Simulation summary

Formula	Space group	Case	Functional	Remark	Result
intermetallic TiCuNi4	No. 160	-	r2SCAN	-	D_calc 8.260 g/cc; average distance from each atom to its closest neighbor 2.430 Å; unit-cell parameter a 4.624 Å; length of lattice vector c 11.28 Å; mean separation ⟨d⟩ between copper and its 6 closest neighbors 2.305 Å; mean separation ⟨d⟩ between nickel and its 6 closest neighbors 2.408 Å
SnZrS3Te	No. 156	neutral lithium interstitial, 24-atom simulation cell	HSE12	-	average DOS within approximately ±0.4 eV of the Fermi level 0.168 states/eV per atom
Ta2PdSe6 (tantalum palladium selenide)	No. 12	neutral vacancy on the palladium sublattice, 45-atom simulation cell	rVV10	-	average DOS within approximately ±0.4 eV of the Fermi level 0.300 states/eV per atom
Sr2As5P	No. 8	-	r2SCAN	-	mean separation ⟨d⟩ between phosphorus and its 2 closest neighbors 2.328 Å; mean separation ⟨d⟩ between arsenic and its 2 closest neighbors 2.429 Å
1T-niobium diselenide	No. 164	scandium incorporated on the niobium sublattice, 25% Sc doping	HSE06+D3(BJ)	-	average DOS within approximately ±0.4 eV of the Fermi level 0.305 states/eV per atom
intermetallic NbNi4Al5	No. 123	(110) surface plane, 8.1 Å thick layer	PBEsol	-	average DOS within approximately ±0.2 eV of the Fermi level 0.582 states/eV per atom
Ga5AlSb6	Pm	neutral Ga-on-Sb antisite (site 2 of 6), 24-atom cell, from the pure elements	SevenNet-0 (machine-learned potential)	-	defect formation enthalpy ΔHf 0.8 eV
Hf3InN (hafnium indium nitride)	No. 63	silicon incorporated on the indium sublattice, substituted fraction x = 1/6	HSE06	-	substitution energy E_sub -0.9 eV
VFe2S4 (vanadium iron sulfide)	No. 8	-	TM	doubtful: it includes the strain energy of another functional's geometry	energy of mixing ΔE_mix (reference states: V3S4 and Fe3S4, both in space group C2/m) -4.759 meV/atom
intermetallic LaIr3Pt2	No. 191	barium incorporated on the lanthanum sublattice, substituted fraction x = 1/6	PBEsol	-	average DOS within approximately ±0.4 eV of the Fermi level 0.863 states/eV per atom
SrMgZn2Si2 (strontium magnesium zinc silicide)	No. 12	-	r2SCAN	-	theoretical electronic band gap 0.0 eV
NdCo2P2	I4/mmm	-	PBEsol+DMFT	-	largest screened d-shell local moment in the paramagnetic phase 0.375 Bohr magnetons; largest instantaneous d-shell magnetic moment 1.393 Bohr magnetons; quasiparticle mass enhancement 1.694